Task: estimate the PBE result for Mn substituting for Cr in CrTe (Fm-3m) (1 in 16).
Answer: lattice constant a 5.726 Å, mean dopant–neighbour distance over the 6 closest atoms 2.884 Å and ΔV/V (per-atom volumes) 0.141 %

Q: What does PBE give for ordered Zr0.5Ti0.5S2 (Cmmm) (remark: doubtful: it includes the strain energy of another functional's geometry)?
A: The formation energy per atom is -1.28 eV atom⁻¹.

Q: What does PET-OMat-S (machine-learned potential) give for the point defect Al(Si) (site 1 of 2) in hR6-CaSi2 (1-in-16 replacement)?
A: The ΔE_sub is 0.28 eV.

Task: estimate the LDA result for ZrO2 (P42/nmc) (remark: doubtful: it includes the strain energy of another functional's geometry).
Answer: formation energy per atom -3.88 eV atom⁻¹
Experimentally, ZrO2 (monoclinic, P21/c) has a formation enthalpy of -259 kcal/mol (298 K).

Task: estimate the LDA result for the (11-20) surface of Ga3AlP2As2 (R3m) (5.9 Å film) (remark: doubtful: it includes the strain energy of another functional's geometry).
Answer: E_surf 0.96 J/m²

Task: estimate the EAM (force field) result for W3Ta (R-3m) (remark: without LO-TO splitting).
Answer: highest-frequency Γ mode without LO–TO splitting 226 1/cm

Task: estimate the SevenNet-0 (machine-learned potential) result for ordered NbPSe0.25S0.75 (C2).
Answer: compression modulus 109 GPa

Q: What does r2SCAN give for ordered Cd0.5Hg0.5GaAlTe4 (C2) (remark: doubtful: it includes the strain energy of another functional's geometry)?
A: The E_mix (ref. HgGaAlTe4 and CdGaAlTe4, both I-4) is -0.012 meV atom⁻¹.

Q: What does r2SCAN give for an AlZnScO4(11-20) slab (R3m) (slab thickness = 4.8 Å)?
A: The ionization potential is 5.93 eV.

Q: What does PBEsol give for the point defect S(Se)^0 (site 2 of 5) in Zn3Cd3SSe5 (P3m1) (36-site supercell, all Δμ = 0 relative to the elemental phases)?
A: The ΔE_f is -0.26 eV.

Task: estimate the PBE result for the point defect V(Sb)^0 in InSb (32-atom supercell, Sb-rich conditions) (remark: doubtful: it includes the strain energy of another functional's geometry).
Answer: ΔE_f 1.55 eV

Q: What does PBE give for a ZnCuNiTi(110) slab (P4mm) (slab thickness = 4.3 Å)?
A: The E_vac − E_F is 4.21 eV.

Q: What does PBEsol+D3(BJ) give for a RbAsF6(11-20) slab (R-3) (slab thickness = 7.6 Å)?
A: The E_vac − E_CBM is 3.72 eV.

Q: What does PBE give for ordered Li2Se0.25S0.75 (Pm-3m)?
A: The compression modulus is 39 GPa.

Q: What does PBE+D3(BJ) give for a 2D form of SbAsP2 (P1) (1 ML) (remark: doubtful)?
A: The ionization potential is 3.83 eV.

Task: estimate the PBEsol result for ordered ZnS0.25Se0.25Te0.5 (Pm).
Answer: average nearest-neighbor distance around Zn (CN = 4) 2.509 Å

Q: What does PBE give for cubic perovskite CdCsF3?
A: The volume per atom is 18.8 Å³/atom.

Task: estimate the PBE result for a (001) slab of NaCl (t ≈ 14 Å, outermost Na atoms replaced with Ag).
Answer: E_vac − E_CBM 4.03 eV

Task: estimate the PBEsol result for the (11-20) surface of Ti2CoCuSb2 (R3m) (6.3 Å film).
Answer: E_surf 1.25 J/m²

Q: What does PBEsol give for IrWO4 (Cmmm)?
A: The softest optical mode frequency at q = 0 (negative if unstable) is 114.3 1/cm.

Task: estimate the PBE result for the (001) surface of baddeleyite-type TiO2 (P21/c) (7.4 Å film) (remark: doubtful: it includes the strain energy of another functional's geometry).
Answer: E_surf 0.55 J/m²
When TiO2 (rutile, P42/mnm) is measured, the mean surface energy is 2.2 J/m² (calorimetry).

Task: estimate the LAK result for a Th2S3-type Ti2O3(001) slab (slab thickness = 8.1 Å) (remark: doubtful: it includes the strain energy of another functional's geometry).
Answer: E_surf 2.21 J/m²

Q: What does RPBE give for a TaTi(010) slab (Cmmm) (slab thickness = 11.5 Å) (remark: doubtful: it includes the strain energy of another functional's geometry)?
A: The E_surf is 2.09 J/m².

Task: estimate the PET-MAD-S 1.6 (machine-learned potential) result for SnWMoTiS8 (P-1).
Answer: formation energy per atom -0.82 eV atom⁻¹

Task: estimate the PBEsol result for a dhcp Ag(0001) slab (slab thickness = 4.7 Å).
Answer: E_vac − E_F 4.53 eV
As measured, Ag (Fm-3m) has a work function of 4.74 eV.

Task: estimate the PBEsol result for a wurtzite GaP(11-20) slab (slab thickness = 3.9 Å).
Answer: ionization potential 5.84 eV
As measured, GaP (F-43m) has an ionisation energy of 6.01 eV.

Task: estimate the vdW-DF-cx result for LiCrSSe (R3m).
Answer: calculated VBM–CBM gap 0.83 eV

Q: What does PBE give for a (100) slab of CuAu2Pt3 (slab thickness of about 9 Å, surface indexed in the ordered cell)?
A: The lattice constant a is 2.816 Å, the b is 7.788 Å, the ⟨d_NN⟩ is 2.699 Å and the separation of the outermost nuclei along the surface normal is 7.274 Å.

Task: estimate the SevenNet-l3i5+D3(BJ) (machine-learned potential) result for ordered Sn0.5Si0.5O2 (C2).
Answer: θ_D from the mean sound velocity 239.7 K

Task: estimate the LDA result for a 2D form of ordered InSe0.5S0.5 (Cm) (1 ML) (remark: doubtful).
Answer: ionization potential 6.35 eV

Q: What does r²SCAN+D3(BJ) give for the point defect Cl(Se) (site 4 of 4) in WTaSe4 (P-3m1) (1-in-24 replacement)?
A: The lattice constant a is 3.366 Å, the c-axis lattice parameter is 25.93 Å, the mean dopant–neighbour distance over the 3 closest atoms is 2.532 Å and the ΔV/V (per-atom volumes) is -0.637 %.

Q: What does PBE give for chalcopyrite ZnGeAs2 (I-42d) (under +3% of biaxial strain in the (001) plane) (remark: doubtful: the k-points may have missed a band edge, or a crossing of bands)?
A: The calculated E_LUMO − E_HOMO is 0.069 eV.